According to hybrid DFT (HSE06), N on O's site in a stack of amorphous SiO2 between TiN(001) electrodes with 1.7 more O per nm² (1.9 Å from the electrode's outer plane at interface 1, at a site bonded to 2 Si + 1 Ti, 8.6×10¹³ per cm²) (remark: one site in one model) has a Bader electrons gained by the electrode from the defect of -0.45 and a charge state of the N atom by Bader charge partitioning of -2.20 e.

At the DFT-PBEsol level, Mg in place of Hf in a stack of (010) monoclinic HfO₂ between (001) TiN electrodes (3.2 Å from the electrode's outer plane at interface 1, in the monoclinic HfO2, at a site bonded to 7 O, 9.4×10¹³ per cm²) (remark: one site in one model) shows a Bader electrons gained by the electrode from the defect of -0.81 and a charge state of the Mg atom by Bader charge partitioning of 1.75 e.

According to DFT-PBEsol, Cl on O's site in a stack of orthorhombic Hf0.5Zr0.5O2 between W(001) electrodes with 6.0 more O per nm² (1.5 Å from the electrode's outer plane at interface 1, at a site bonded to 1 W + 2 Zr, 7.5×10¹³ per cm²) (remark: one site in one model; the defect moves or rebonds away from this site) has a Bader electrons gained by the electrode from the defect of 0.41 and a charge state of the Cl atom by Bader charge partitioning of -0.68 e.

According to LAK, interstitial F in a stack of orthorhombic Hf0.5Zr0.5O2 between TiN(111) electrodes with 5.6 more O per nm² (7.9 Å from the electrode's outer plane at interface 1, in the orthorhombic Hf0.5Zr0.5O2, 6.3×10¹³ per cm²) (remark: one site in one model) has a Bader electrons gained by the electrode from the defect of -0.37 and a charge state of the F atom by Bader charge partitioning of -0.81 e.

At the DFT (r2SCAN) level, an O vacancy in a TiN(001)/amorphous ZrO₂/TiN(001) stack (9.4 Å from the electrode's outer plane at interface 2, in the amorphous ZrO2, at a site bonded to 4 Zr, 8.6×10¹³ per cm²) (remark: one site in one model) shows a Bader electrons gained by the electrode from the defect of 0.23 and a nearest Zr-Zr distance spanning the vacancy of 3.17 Å.

According to LAK, Y on Al's site in a stack of amorphous Al2O3 between Mo(110) electrodes with 6.2 more O per nm² (2.4 Å from the electrode's outer plane at interface 1, at a site bonded to 5 O, 8.9×10¹³ per cm²) (remark: one site in one model) has a Bader electrons gained by the electrode from the defect of 0.06 and a charge state of the Y atom by Bader charge partitioning of 2.15 e.

According to hybrid DFT (HSE06), the La_Hf substitution in the Ti₃AlC(001)/amorphous HfO₂/Ti₃AlC(001) sandwich (2.7 Å from the electrode's outer plane at interface 1, at a site bonded to 1 Al + 5 O, 7.2×10¹³ per cm²) (remark: one site in one model; run without spin) has a Bader electrons gained by the electrode from the defect of -0.15 and a charge state of the La atom by Bader charge partitioning of 2.04 e.

According to DFT-PBEsol, H interstitial in an electrode/dielectric/electrode stack of (010)-oriented monoclinic HfO₂ between Pt(111) (1.7 Å from the electrode's outer plane at interface 1, 9.4×10¹³ per cm²) (remark: one site in one model) has a Bader electrons gained by the electrode from the defect of -0.22 and a charge state of the H atom by Bader charge partitioning of -0.23 e.

At the DFT (r2SCAN) level, interstitial H in a stack of amorphous Al2O3 between W(110) electrodes (1.1 Å from the electrode's outer plane at interface 1, 8.8×10¹³ per cm²) (remark: one site in one model; unstable Bader basins) shows a Bader electrons gained by the electrode from the defect of -0.37 and a charge state of the H atom by Bader charge partitioning of -0.49 e.

At the DFT-PBEsol level, interstitial O in a stack of amorphous Ta2O5 between TiN(001) electrodes with 5.2 more O per nm² (1.8 Å from the electrode's outer plane at interface 1, 8.6×10¹³ per cm²) (remark: one site in one model) shows a Bader electrons gained by the electrode from the defect of -1.08 and a charge state of the O atom by Bader charge partitioning of -1.06 e.

According to hybrid DFT (HSE06), TaN(001)/a-HfO₂/TaN(001) stack with 4.8 excess O nm⁻² and an interstitial H (1.8 Å from the electrode's outer plane at interface 1, 8.0×10¹³ per cm²) (remark: one site in one model) has a Bader electrons gained by the electrode from the defect of -0.41 and a charge state of the H atom by Bader charge partitioning of -0.47 e.

According to DFT-PBEsol, vacant O site in a stack of non-crystalline Al₂O₃ between Ru(0001) contacts (2.2 Å from the electrode's outer plane at interface 2, at a site bonded to 2 Al + 1 Ru, 10.5×10¹³ per cm²) (remark: one site in one model) has a Bader electrons gained by the electrode from the defect of 1.18.

According to DFT (r2SCAN), interstitial O in a stack of a-HfO₂ between W(110) electrodes, O-enriched by 6.2 per nm² (1.3 Å from the electrode's outer plane at interface 1, 8.8×10¹³ per cm²) (remark: one site in one model) has a Bader electrons gained by the electrode from the defect of -1.00, a d(O–W), shortest bond of the O atom of 2.03 Å and a charge state of the O atom by Bader charge partitioning of -1.14 e.

According to LAK, Al_Si in an amorphous-SiO₂ stack between Ru(0001) electrodes carrying 1.1×10¹⁴ additional O per cm² (2.6 Å from the electrode's outer plane at interface 1, at a site bonded to 4 O, 10.5×10¹³ per cm²) (remark: one site in one model) has a Bader electrons gained by the electrode from the defect of -0.50 and a charge state of the Al atom by Bader charge partitioning of 2.60 e.